Compound & Symmetry & Functional & Computed band gap [eV] & experiment \\
\hline
K$_2$MoBr$_4$F$_2$ & I4/mmm, no. 139 & HSE06 hybrid DFT & 1.8 & - \\
LaSCl & Pnma, no. 62 & HSE06 hybrid DFT & 3.9 & - \\
BaCu2Te2 & Pnma & r²SCAN+rVV10 & 0.7 & - \\
Cs$_2$AgAuS$_2$ & Pmma, no. 51 & HSE06 hybrid DFT & 2.8 & - \\
La$_2$Y$_4$O$_9$ & C2/m, no. 12 & HSE06 hybrid DFT & 5.0 & - \\
Sr$_4$MgRe$_2$O$_{12}$ & R$\bar{3}$m, no. 166 & HSE06 hybrid DFT & 3.2 & - \\
Mn$_2$ReTcO$_6$ & R3, no. 146 & r²SCAN+U & 0.9 & - \\
KBiTi$_2$O$_6$ & I4mm, no. 107 & HSE06 hybrid DFT & 4.0 & K0.5Bi0.5TiO3 (alloy, P4mm): optical gap 3.01 eV (ceramic, direct, (αhν)^2 plot, UV-visible Tauc plot) \\